Simulation summary

crystal; space group; case; functional; calculated bandgap [eV]
Ag4InSn2Sb; Pmm2; -; SCAN+rVV10; 0.00
BaTa2S6; C2/m; +2% (100) biaxial strain; DFT (PBEsol); 1.04
Fe6C3N2; R-3m; at 4 GPa; r2SCAN+rVV10; 0.00
Zn2SiSe4; Fd-3m; in the Ni2SiSe4 lattice; HSE06 hybrid DFT; 0.84
Mo6Al7; R-3m; -2% uniaxial strain along [0001]; HSE06 hybrid DFT; 0.00
NiTa3Nb2Ru6; P4mm; -; HSE06 hybrid DFT; 0.00
Ag2TeCl6; R-3; -0.5% (11-20) biaxial strain; LC-ωPBE; 8.05
C16H6S6; C2/c; at 0.5 GPa; HSE06+D3(BJ); 2.10
AgInAl2Te4; I-4; -; DFT (PBEsol); 0.00
Ag2SiSe3; Cc; on the lattice of Ag2SiS3; B1WC; 2.15
Ti3ZnIn2; P4/mmm; -; SG4; 0.00
AgCdHgBSe4; I-4; ε = +3% along [100], all other strain components zero; HSE06 hybrid DFT; 0.80